[harmonic transition-state theory on optB88-vdW//rev-vdW-DF2] surface reaction AlH3Cl_ads → AlH3_ads + Cl_ads on single-crystal Ru(0001) (remark: the same calculation in rev-vdW-DF2 missed its lab check on barriers; DFT didn't follow the whole path): log10 of the rate constant of the forward reaction in s⁻¹ at 200 °C = 4.5, log10 of the rate constant of the forward reaction in s⁻¹ at 300 °C = 6.0, log10 of the rate constant of the forward reaction in s⁻¹ at 400 °C = 6.9, log10 of the site-normalized backward rate constant in s⁻¹ at unit coverages, 300 °C = 9.3
[harmonic transition-state theory on r²SCAN+rVV10//rev-vdW-DF2] reaction Mo(C6H6)* + O* → Mo(cyclo[CCHCHCHCHCH])* + OH* on Mo(110) (remark: the same calculation in rev-vdW-DF2 missed its lab check on barriers): log10 of the forward rate constant in s⁻¹ at 200 °C, per site at unit coverages = -2.7, log10 of the forward rate constant in s⁻¹ at 300 °C, per site at unit coverages = 0.0, log10 of the forward rate constant in s⁻¹ at 400 °C, per site at unit coverages = 1.9, log10 of the site-normalized backward rate constant in s⁻¹ at unit coverages, 300 °C = 6.3